| crystal | symmetry | functional | result |
|---|---|---|---|
| GaHf2Zr | P4/mmm | r2SCAN meta-GGA | absorptive part of the interband relative permittivity at 3 eV 16; absorptive part of the interband relative permittivity at 5 eV 8.5 |
| Mn2Si2Th | I4/mmm | r2SCAN meta-GGA | absorptive part of the interband relative permittivity at 3 eV 13; absorptive part of the interband relative permittivity at 5 eV 11 |
| Ni2RuIr2 | Immm | r2SCAN meta-GGA | absorptive part of the interband relative permittivity at 3 eV 19; absorptive part of the interband relative permittivity at 5 eV 5.7 |
| As4Ca2CuPt3 | P-4m2 | r2SCAN meta-GGA | absorptive part of the interband relative permittivity at 3 eV 8.7; absorptive part of the interband relative permittivity at 5 eV 7.2 |
| Co2CrIn | Fm-3m | r2SCAN meta-GGA | absorptive part of the interband relative permittivity at 0.5 eV 39; absorptive part of the interband relative permittivity at 0.75 eV 34; absorptive part of the interband relative permittivity at 1 eV 30; absorptive part of the interband relative permittivity at 1.25 eV 24; absorptive part of the interband relative permittivity at 1.5 eV 24; absorptive part of the interband relative permittivity at 2 eV 20 |
| Ga7Sn | I4/mmm | r2SCAN meta-GGA | absorptive part of the interband relative permittivity at 3 eV 5.6; absorptive part of the interband relative permittivity at 5 eV 1.1 |
| Ag3CaO4 | Pm-3n | r2SCAN meta-GGA | absorptive part of the interband relative permittivity at 0.5 eV 53; absorptive part of the interband relative permittivity at 0.75 eV 9.0; absorptive part of the interband relative permittivity at 1 eV 11; absorptive part of the interband relative permittivity at 1.25 eV 6.9; absorptive part of the interband relative permittivity at 1.5 eV 1.5; absorptive part of the interband relative permittivity at 2 eV 1.1 |
| Rh2PdPt3 | P4/mmm | r2SCAN meta-GGA | absorptive part of the interband relative permittivity at 0.5 eV 246; absorptive part of the interband relative permittivity at 0.75 eV 119; absorptive part of the interband relative permittivity at 1 eV 61; absorptive part of the interband relative permittivity at 1.25 eV 40; absorptive part of the interband relative permittivity at 1.5 eV 32; absorptive part of the interband relative permittivity at 2 eV 23 |
| AgSc4 | I4/mmm | r2SCAN meta-GGA | absorptive part of the interband relative permittivity at 3 eV 8.7; absorptive part of the interband relative permittivity at 5 eV 3.1 |
| Al2PtY | Cmcm | r2SCAN meta-GGA | absorptive part of the interband relative permittivity at 0.5 eV 27; absorptive part of the interband relative permittivity at 0.75 eV 27; absorptive part of the interband relative permittivity at 1 eV 21; absorptive part of the interband relative permittivity at 1.25 eV 15; absorptive part of the interband relative permittivity at 1.5 eV 18; absorptive part of the interband relative permittivity at 2 eV 23 |
| B7CoSc3 | Cmcm | r2SCAN meta-GGA | absorptive part of the interband relative permittivity at 0.5 eV 45; absorptive part of the interband relative permittivity at 0.75 eV 36; absorptive part of the interband relative permittivity at 1 eV 20; absorptive part of the interband relative permittivity at 1.25 eV 16; absorptive part of the interband relative permittivity at 1.5 eV 15; absorptive part of the interband relative permittivity at 2 eV 14 |
| CaSnBi | Cmcm | r2SCAN+rVV10 | absorptive part of the interband relative permittivity at 0.5 eV 70; absorptive part of the interband relative permittivity at 0.75 eV 45; absorptive part of the interband relative permittivity at 1 eV 31; absorptive part of the interband relative permittivity at 1.25 eV 24; absorptive part of the interband relative permittivity at 1.5 eV 25; absorptive part of the interband relative permittivity at 2 eV 18 |
| Sr3Pd20P6 | Fm-3m | r2SCAN meta-GGA | absorptive part of the interband relative permittivity at 3 eV 9.1; absorptive part of the interband relative permittivity at 5 eV 5.3 |
| La2Sn3 | P4/mbm | r2SCAN meta-GGA | absorptive part of the interband relative permittivity at 3 eV 14; absorptive part of the interband relative permittivity at 5 eV 7.1 |
| Y2Pd6P3 | P-62m | r2SCAN meta-GGA | absorptive part of the interband relative permittivity at 0.5 eV 59; absorptive part of the interband relative permittivity at 0.75 eV 37; absorptive part of the interband relative permittivity at 1 eV 30; absorptive part of the interband relative permittivity at 1.25 eV 33; absorptive part of the interband relative permittivity at 1.5 eV 24; absorptive part of the interband relative permittivity at 2 eV 18 |
| CaIn2Mg | P4/mmm | r2SCAN meta-GGA | absorptive part of the interband relative permittivity at 3 eV 5.4; absorptive part of the interband relative permittivity at 5 eV 4.7 |
| AgCuZr4 | P4/mmm | r2SCAN meta-GGA | absorptive part of the interband relative permittivity at 3 eV 13; absorptive part of the interband relative permittivity at 5 eV 7.9 |
| CoRh3Sc4 | P4/mmm | r2SCAN meta-GGA | absorptive part of the interband relative permittivity at 3 eV 9.6; absorptive part of the interband relative permittivity at 5 eV 13 |
| Sc5RhIr4 | P4/mmm | r2SCAN meta-GGA | absorptive part of the interband relative permittivity at 3 eV 6.2; absorptive part of the interband relative permittivity at 5 eV 20 |
| AgCa4Ir | C2/c | r2SCAN meta-GGA | absorptive part of the interband relative permittivity at 0.5 eV 60; absorptive part of the interband relative permittivity at 0.75 eV 45; absorptive part of the interband relative permittivity at 1 eV 31; absorptive part of the interband relative permittivity at 1.25 eV 23; absorptive part of the interband relative permittivity at 1.5 eV 17; absorptive part of the interband relative permittivity at 2 eV 9.8 |
| DyNiSn | Pnma | r2SCAN meta-GGA | absorptive part of the interband relative permittivity at 3 eV 12; absorptive part of the interband relative permittivity at 5 eV 9.1 |
| Sc3Mg3PtAu2 | P-62m | r2SCAN meta-GGA | absorptive part of the interband relative permittivity at 3 eV 7.3; absorptive part of the interband relative permittivity at 5 eV 8.9 |
| BaGa7 | C2/m | r2SCAN meta-GGA | absorptive part of the interband relative permittivity at 0.5 eV 64; absorptive part of the interband relative permittivity at 0.75 eV 55; absorptive part of the interband relative permittivity at 1 eV 58; absorptive part of the interband relative permittivity at 1.25 eV 59; absorptive part of the interband relative permittivity at 1.5 eV 46; absorptive part of the interband relative permittivity at 2 eV 33 |
| TiCuAuAl | F-43m | r2SCAN meta-GGA | absorptive part of the interband relative permittivity at 0.5 eV 8.1; absorptive part of the interband relative permittivity at 0.75 eV 26; absorptive part of the interband relative permittivity at 1 eV 24; absorptive part of the interband relative permittivity at 1.25 eV 25; absorptive part of the interband relative permittivity at 1.5 eV 20; absorptive part of the interband relative permittivity at 2 eV 11 |